Simulation summary

| Crystal | Symmetry | Case | Functional | Static permittivity | observed |
|---|---|---|---|---|---|
| 2H-SiC | No. 186 | initially wurtzite | GGA-PBE | 11 | SiC (6H, P63mc): static permittivity = 9.6 (298 K) |